First-principles data

r2SCAN gives an In atom (bonded to 6 O; 3.45 Å from the defect) at an O vacancy (charge 0; the missing O was bonded to 3 In; nearest metals In at 1.6 Å, In at 1.9 Å, In at 2.3 Å, In at 3.3 Å and In at 3.5 Å) in amorphous In-Ga-O with In:Ga = 2:1 (remark: such values missed their lab check, which had only other elements; a learned potential made the glass) a quadrupole coupling C_Q of ¹¹⁵In of 200 MHz and a field-gradient asymmetry η of 0.87.
r2SCAN with semicore states predicts that an In atom (bonded to 5 O at 2.07 to 2.15 Å) (the higher in coupling of 2 such) in amorphous In-Zn oxide (In:Zn = 5:1) (defect-free, quenched sample 4) (remark: such values missed their lab check, which had only other elements; a learned potential made the glass) has a quadrupole coupling C_Q of ¹¹⁵In of 244 MHz.
LAK on r2SCAN geometries gives an In atom (bonded to 6 O at 2.11 to 2.48 Å) in amorphous In-Zn oxide (In:Zn = 2:1) (defect-free, quenched sample 8) (remark: such values missed their lab check, which had only other elements; a learned potential made the glass) a quadrupole coupling C_Q of ¹¹⁵In of 156 MHz.
LAK on r2SCAN geometries gives an In atom (bonded to 5 O at 2.08 to 2.20 Å) in amorphous In2O3 (defect-free, quenched sample 6) (remark: such values missed their lab check, which had only other elements; a learned potential made the glass) a quadrupole coupling C_Q of ¹¹⁵In of 258 MHz.